{"compound": "monoclinic Sr3Pd2Zn4", "space_group": "C2/m", "method": "DFT (r2SCAN)", "unscreened Drude plasma energy [eV]": 4.64, "lowest of the three principal unscreened plasma energies [eV]": 3.64, "first (lowest) plasmon energy [eV]": 6.57, "plasmonic FOM (−Re ε/Im ε) at 633 nm": 1.0, "solar-weighted absorptance of an optically thick sample [%]": 32, "luminous transmittance T_lum for a 10 nm thin film [%]": 44}
{"compound": "cubic Ni3PtN", "space_group": "Pm-3m", "method": "DFT (r2SCAN)", "unscreened Drude plasma energy [eV]": 4.81, "plasmonic FOM (−Re ε/Im ε) at 633 nm": 0.38, "solar-weighted absorptance of an optically thick sample [%]": 38, "luminous transmittance T_lum for a 10 nm thin film [%]": 35, "interband ε_2 averaged over 800–2500 nm": 41}
{"compound": "tetragonal MgNiBi", "space_group": "P4/nmm", "method": "DFT (r2SCAN)", "unscreened Drude plasma energy [eV]": 4.16, "lowest of the three principal unscreened plasma energies [eV]": 3.59, "first (lowest) plasmon energy [eV]": 14.29, "solar-weighted absorptance of an optically thick sample [%]": 53, "luminous transmittance T_lum for a 10 nm thin film [%]": 34, "energy width ΔE of the hyperbolic window [eV]": 0.00}
{"compound": "tetragonal MgZr2Rh2", "space_group": "P4/mbm", "method": "DFT (r2SCAN)", "unscreened Drude plasma energy [eV]": 3.49, "lowest of the three principal unscreened plasma energies [eV]": 2.83, "first (lowest) plasmon energy [eV]": 12.76, "solar-weighted absorptance of an optically thick sample [%]": 44, "luminous transmittance T_lum for a 10 nm thin film [%]": 23, "energy width ΔE of the hyperbolic window [eV]": 0.00}
{"compound": "θ-Fe3C", "method": "DFT (r2SCAN)", "unscreened Drude plasma energy [eV]": 3.45, "lowest of the three principal unscreened plasma energies [eV]": 3.40, "first (lowest) plasmon energy [eV]": 22.03, "plasmonic FOM (−Re ε/Im ε) at 633 nm": 0.13, "solar-weighted absorptance of an optically thick sample [%]": 39, "luminous transmittance T_lum for a 10 nm thin film [%]": 20}
{"compound": "tetragonal ZrTcSb", "space_group": "I4/mmm", "method": "DFT (r2SCAN)", "unscreened Drude plasma energy [eV]": 3.70, "lowest of the three principal unscreened plasma energies [eV]": 2.44, "first (lowest) plasmon energy [eV]": 18.96, "solar-weighted absorptance of an optically thick sample [%]": 51, "luminous transmittance T_lum for a 10 nm thin film [%]": 25, "energy width ΔE of the hyperbolic window [eV]": 0.00}
{"compound": "monoclinic Ca2PtGa2", "space_group": "C2/m", "method": "DFT (r2SCAN)", "unscreened Drude plasma energy [eV]": 3.28, "lowest of the three principal unscreened plasma energies [eV]": 1.99, "first (lowest) plasmon energy [eV]": 12.38, "plasmonic FOM (−Re ε/Im ε) at 633 nm": 0.18, "solar-weighted absorptance of an optically thick sample [%]": 41, "luminous transmittance T_lum for a 10 nm thin film [%]": 33}
{"compound": "tetragonal SrLaAg2", "space_group": "P4/mmm", "method": "DFT (r2SCAN)", "unscreened Drude plasma energy [eV]": 4.26, "lowest of the three principal unscreened plasma energies [eV]": 3.58, "first (lowest) plasmon energy [eV]": 10.50, "plasmonic FOM (−Re ε/Im ε) at 633 nm": 0.43, "solar-weighted absorptance of an optically thick sample [%]": 42, "luminous transmittance T_lum for a 10 nm thin film [%]": 46}
{"compound": "orthorhombic AuIn", "space_group": "Cmcm", "method": "DFT (r2SCAN)", "unscreened Drude plasma energy [eV]": 7.66, "lowest of the three principal unscreened plasma energies [eV]": 7.24, "first (lowest) plasmon energy [eV]": 11.32, "plasmonic FOM (−Re ε/Im ε) at 633 nm": 0.99, "solar-weighted absorptance of an optically thick sample [%]": 20, "luminous transmittance T_lum for a 10 nm thin film [%]": 16}
{"compound": "tetragonal La2IrPtZn", "space_group": "P4/nmm", "method": "DFT (r2SCAN)", "unscreened Drude plasma energy [eV]": 3.28, "lowest of the three principal unscreened plasma energies [eV]": 1.94, "first (lowest) plasmon energy [eV]": 11.56, "solar-weighted absorptance of an optically thick sample [%]": 44, "luminous transmittance T_lum for a 10 nm thin film [%]": 24, "energy width ΔE of the hyperbolic window [eV]": 0.00}
{"compound": "monoclinic La4SnAsS2", "space_group": "P2/m", "method": "r²SCAN+rVV10", "unscreened Drude plasma energy [eV]": 3.02, "lowest of the three principal unscreened plasma energies [eV]": 2.95, "first (lowest) plasmon energy [eV]": 11.64, "solar-weighted absorptance of an optically thick sample [%]": 65, "luminous transmittance T_lum for a 10 nm thin film [%]": 49, "energy width ΔE of the hyperbolic window [eV]": 0.00}
{"compound": "IrPdPt", "space_group": "C2/m", "method": "DFT (r2SCAN)", "unscreened Drude plasma energy [eV]": 5.60, "lowest of the three principal unscreened plasma energies [eV]": 4.44, "plasmonic FOM (−Re ε/Im ε) at 633 nm": 0.98, "solar-weighted absorptance of an optically thick sample [%]": 20, "luminous transmittance T_lum for a 10 nm thin film [%]": 12, "energy width ΔE of the hyperbolic window [eV]": 0.00}
{"compound": "monoclinic Y6TeSe5", "space_group": "C2/m", "method": "r²SCAN+rVV10", "unscreened Drude plasma energy [eV]": 3.97, "lowest of the three principal unscreened plasma energies [eV]": 3.07, "first (lowest) plasmon energy [eV]": 16.83, "plasmonic FOM (−Re ε/Im ε) at 633 nm": 1.4, "solar-weighted absorptance of an optically thick sample [%]": 37, "luminous transmittance T_lum for a 10 nm thin film [%]": 70}
{"compound": "orthorhombic Mg3Pt2Ga", "space_group": "Ibam", "method": "DFT (r2SCAN)", "unscreened Drude plasma energy [eV]": 5.54, "lowest of the three principal unscreened plasma energies [eV]": 4.99, "first (lowest) plasmon energy [eV]": 13.76, "plasmonic FOM (−Re ε/Im ε) at 633 nm": 0.87, "solar-weighted absorptance of an optically thick sample [%]": 27, "luminous transmittance T_lum for a 10 nm thin film [%]": 27}
{"compound": "SrAu2Zn2", "space_group": "I4/mmm", "method": "DFT (r2SCAN)", "unscreened Drude plasma energy [eV]": 5.94, "lowest of the three principal unscreened plasma energies [eV]": 4.97, "first (lowest) plasmon energy [eV]": 10.13, "plasmonic FOM (−Re ε/Im ε) at 633 nm": 1.0, "solar-weighted absorptance of an optically thick sample [%]": 28, "luminous transmittance T_lum for a 10 nm thin film [%]": 28}
{"compound": "Ta3Ru2", "space_group": "P4/mmm", "method": "DFT (r2SCAN)", "unscreened Drude plasma energy [eV]": 4.17, "solar-weighted absorptance of an optically thick sample [%]": 40, "luminous transmittance T_lum for a 10 nm thin film [%]": 21, "interband ε_2 averaged over 800–2500 nm": 47}